{"compound": "Al4As3P", "space_group": "No. 215", "method": "PBEsol", "density ρ [g/cm³]": 3.389, "mean nearest-neighbour (NN) spacing [angstrom]": 2.415, "lattice parameter along the a axis [angstrom]": 5.627, "average distance between P and its 4 nearest neighbours [angstrom]": 2.393, "average distance between As and its 4 nearest neighbours [angstrom]": 2.451}
{"compound": "Sr-Sn compound SrSn", "space_group": "No. 63", "method": "LAK", "electronic DOS in a window of about ±0.2 eV centered on the Fermi energy [states/eV per atom]": 0.380}
{"compound": "B2 KCl", "method": "PBEsol", "low-frequency dielectric constant": 8.2, "observed": "KCl (Fm-3m): static permittivity = 4.86 (300 K)"}
{"compound": "tantalum titanium carbide (TaTi3C4)", "space_group": "No. 221", "method": "PBEsol", "aggregate compressional wave velocity VP [km/s]": 8.661, "polycrystalline transverse sound velocity [km/s]": 5.256, "Debye temperature from elastic constants [K]": 797.2}
{"compound": "La2O2Se", "space_group": "P-3m1", "method": "PET-OMAD-S (machine-learned potential)", "K0 [GPa]": 73}
{"compound": "GeSi3", "space_group": "No. 156", "system": "+1.6% biaxial strain in the (0001) plane", "method": "Tersoff (force field)", "volume per atom [Å³/atom]": 21.1}
{"compound": "gallium aluminum nitride (GaAl2N3)", "space_group": "No. 139", "method": "LDA", "volume per atom [Å³/atom]": 8.5}
{"compound": "TaNbCN", "space_group": "P3m1", "system": "on the lattice of TaMoCN", "method": "PBEsol", "mean nearest-neighbour (NN) spacing [angstrom]": 2.199, "average distance from the Nb site to its 6 nearest neighbors [angstrom]": 2.221}